{"formula": "N(ads) on CoSi2(110), Co/Si-terminated", "xc": "rev-vdW-DF2", "minimum adsorbate–surface N–Si distance [angstrom]": 1.66, "minimum adsorbate–surface N–Co distance [angstrom]": 2.22}
{"formula": "SiH3N(CH3)2(ads) on (Ni,Si)-terminated NiSi(111) (Si precoverage = 2.6 atoms/nm²)", "case": "1.16 nm² cell", "xc": "rev-vdW-DF2", "minimum adsorbate–surface N–Si distance [angstrom]": 2.03, "d(C–N) in the adsorbate [angstrom]": 1.50, "d(N–Si) in the adsorbate [angstrom]": 1.84, "maximum Si–H bond distance in the adsorbate [angstrom]": 1.50}
{"formula": "NO adsorbed on Si-terminated ZrSi2(021) (axes c < a < b)", "xc": "rev-vdW-DF2", "remark": "the surface itself rearranges", "minimum adsorbate–surface N–Si distance [angstrom]": 1.82, "minimum adsorbate–surface N–Zr distance [angstrom]": 2.26, "minimum adsorbate–surface O–Si distance [angstrom]": 1.78, "minimum adsorbate–surface O–Zr distance [angstrom]": 2.29, "d(N–O) in the adsorbate [angstrom]": 1.55}
{"formula": "SiN* on Si-terminated NiSi2(111)", "xc": "rev-vdW-DF2", "minimum adsorbate–surface N–Si distance [angstrom]": 1.68, "minimum adsorbate–surface N–Ni distance [angstrom]": 2.15, "minimum adsorbate–surface Si–Ni distance [angstrom]": 2.48, "minimum Si-Si bond length between adsorbate and surface [angstrom]": 2.56, "d(N–Si) in the adsorbate [angstrom]": 1.69}